Simulation summary

- SiC (F-43m), N on Si's site at the C core of the Lomer edge dislocation, Burgers vector 1/2⟨110⟩, line along ⟨110⟩, glide plane (001), core structure: 5/7 ring, one defect per 12.3 Å of line: r²SCAN (remark: the crystal between the cell's cores is strongly sheared) d_NN(N) at the dislocation core, q = +1 1.46 Å, Loewdin partial charge of the nitrogen atom at the dislocation core, for overall defect charge +1 -0.05 e, lowest-energy site to core center distance (q = +1) 2.1 Å, Voronoi excess volume, before segregation, of its most favourable core site at charge +1 -6.4 %